DFT results

crystal & system & theory & remark & result \\
\hline
germanium (100) surface, 2×1 dimer reconstruction, with one hydrogen atom on each dimer atom & reaction Ge-H* + MoF6 → Ge-MoF5* + HF, 1.28 nm² supercell & optB88-vdW//r2SCAN+rVV10 & not checked against measurements; the path was followed in a higher electronic state & reaction energy from the separated reactants to the adsorbed products -0.51 eV; by-product desorption energy 0.46 eV \\
W(110) with a (2×1) overlayer of 0.5 ML O in threefold hollow sites & reaction Hf(NMe2)4 → C8H23HfN4* + H* (by C-H scission, on the surface's metal atoms; Hf(NMe2)4 = tetrakis(dimethylamido)hafnium) at a full inhibitor layer of butanethiol (bound by BuSH → C4H9S* + ½ H2; 5.3 per nm²), less one molecule per cell,, 1.70 nm² supercell & rev-vdW-DF2//r2SCAN+rVV10 & not checked against measurements; a product has no bond to the surface, and might desorb; the reference layer relaxed to a lower form & reaction energy from the separated reactants to the adsorbed products 0.56 eV \\
bare Cu(111) & reaction Cu(hfac)2 → Cu(hfac)* + hfac* (Cu(hfac)2 = bis(hexafluoroacetylacetonato)copper) at a full inhibitor layer of butanethiol (bound by BuSH → C4H9S* + ½ H2; 6.1 per nm²), 1.48 nm² cell & optB88-vdW//r2SCAN+rVV10 & not checked against measurements; a surface atom is drawn up, over an unknown barrier & reaction energy from the separated reactants to the adsorbed products 0.25 eV \\
a-HfO2 slab with 6.7 surface OH per nm² & reaction O-H* + GaCl3 → O-GaCl2* + HCl at a full inhibitor layer of (dimethylamino)trimethylsilane (bound by SiMe3(NMe2) + H* → SiC3H9* + C2H7N; 2.5 per nm²), less one molecule per cell,, 1.19 nm² supercell & r2SCAN+rVV10 & not checked against measurements; one patch of a glass that a learned potential made & reaction energy from the separated reactants to the adsorbed products -1.75 eV; reaction energy from the separated reactants to the separated products -1.34 eV \\
low-cristobalite SiO2(101) carrying 4.9 surface-bound OCH3 species per nm² & reaction OMe* + RuO4 → RuO4(OMe)* (bound by one of its O in the place of that OMe), 1.63 nm² supercell & r2SCAN+rVV10 & not checked against measurements & reaction energy from the separated reactants to the adsorbed products 0.53 eV \\
amorphous MoO3 with 4.1 OH per nm² (a model of molybdenum's native oxide), carrying the product of Ru(chd)(CO)3 → Ru(chd)(CO)2* + CO & reaction Ru(chd)(CO)2* + H2 → RuH(chd)(CO)2* + H* (with that H on an atom that held the fragment), 1.46 nm² supercell & rev-vdW-DF2//r2SCAN+rVV10 & not checked against measurements; one patch of a glass that a learned potential made; the precursor's own reaction is doubtful & reaction energy from the separated reactants to the adsorbed products -0.38 eV \\
β-Si3N4(0001) with 6.0 OH and 6.0 NH per nm², carrying the product of Mo(cht)(CO)3 → Mo(cht)(CO)2* + CO & reaction Mo(cht)(CO)2* + H2 → Mo(cht)(CO)(H2)* + CO, 1.50 nm² supercell & HSE06-D3(BJ)//r2SCAN+rVV10 & not checked against measurements; the precursor's own reaction is doubtful; the slab has a lower form & reaction energy from the separated reactants to the adsorbed products 1.26 eV; reaction energy from the separated reactants to the separated products 1.30 eV; by-product desorption energy 0.03 eV \\
Si(100)-(2×1), with one H on each dimer atom & reaction Si-H* + Ru(tmm)(CO)3 → Si-Ru(CO)3(tmm·H)* (Ru(tmm)(CO)3 = tricarbonyl(trimethylenemethane)ruthenium), 1.18 nm² cell & optB88-vdW//r2SCAN+rVV10 & not checked against measurements & adsorbed-product state energy with respect to the isolated reactants (with annealing of the surface) -1.55 eV \\
distorted cubic TaN(100), bare & reaction C2H3O2* + H2 → AcOH + H* at a full inhibitor layer of acetic acid (bound by AcOH → C2H3O2* + ½ H2; 5.2 per nm²), 1.54 nm² supercell & optB88-vdW//r2SCAN+rVV10 & r2SCAN+rVV10 missed its lab check on layers' densities and losses; the ideal slab's distortion is peculiar to this cell & reaction energy from the separated reactants to the adsorbed products 0.96 eV \\
bare C54-TiSi2(001) & reaction Ru(C6H6)(chd) → C12H13Ru* + H* (by C-H scission; Ru(C6H6)(chd) = (benzene)(1,3-cyclohexadiene)ruthenium), 1.57 nm² cell & optB88-vdW//r2SCAN+rVV10 & not checked against measurements; the slab has a lower form & adsorbed-product state energy with respect to the isolated reactants (with annealing of the surface) -2.94 eV \\
bare Ru(10-10) surface & reaction MoO2Cl2 → MoO2Cl* + Cl* at a full inhibitor layer of aniline (bound by aniline → C6H6N* + ½ H2; 3.3 per nm²), 0.92 nm² supercell & rev-vdW-DF2//r2SCAN+rVV10 & not checked against measurements; its electronic state is in doubt; r2SCAN+rVV10's magnetism here may be an artefact; the inhibitors move aside, over an unknown barrier & reaction energy from the separated reactants to the adsorbed products -0.31 eV \\
TiN(111) with NH adsorbed at full coverage in the would-be N positions of the next layer & reaction N-H* + MoOCl4 → N-MoCl4(OH)*, 0.93 nm² supercell & rev-vdW-DF2//r2SCAN+rVV10 & not checked against measurements & reaction energy from the separated reactants to the adsorbed products -0.85 eV \\
bare NiSi(010), in the setting Pnma, whose b is the shortest axis & reaction HfCp(NMe2)3 → Hf(NMe2)3* + C5H5* (with further changes of bonds; HfCp(NMe2)3 = (cyclopentadienyl)tris(dimethylamido)hafnium), 1.13 nm² cell & RPBE//r2SCAN+rVV10 & not checked against measurements; other bonds change too; the slab has a lower form & reaction energy from the separated reactants to the adsorbed products 0.52 eV \\
amorphous Al2O3 with 7.2 OH per nm² & reaction ZnEt2 → ZnEt* + Et* (ZnEt2 = diethylzinc), 1.11 nm² cell & ωB97M-V//r2SCAN+rVV10 & not checked against measurements; one patch of a glass that a learned potential made; other bonds change too; the slab has a lower form & reaction energy from the separated reactants to the adsorbed products -0.31 eV \\
Cu2O(100) with 5.6 bridging OH per nm² (a model of copper's native oxide), carrying the product of O-H* + Ru(dmpd)2 → O-Ru(dmpd)* + Hdmpd & reaction Ru(dmpd)* + H2 → RuH(dmpd)* + H* (with that H on an atom that held the fragment), 1.43 nm² supercell & r2SCAN+rVV10 & not checked against measurements; the precursor's own reaction is doubtful; the reference surface relaxed to a lower form & adsorbed-product state energy with respect to the isolated reactants (with annealing of the surface) -0.42 eV \\
rutile SnO2(110) bearing 4.7 on-top (terminal) OH and 4.7 bridging OH per square nanometre & reaction Ru(dmbd)(CO)3 → Ru(dmbd)(CO)2* + CO (Ru(dmbd)(CO)3 = tricarbonyl(2,3-dimethylbutadiene)ruthenium), 1.29 nm² supercell & HSE06-D3(BJ)//r2SCAN+rVV10 & not checked against measurements; sensitive to the slab's thickness & reaction energy from the separated reactants to the adsorbed products 0.55 eV; reaction energy from the separated reactants to the separated products 0.63 eV; by-product desorption energy 0.08 eV \\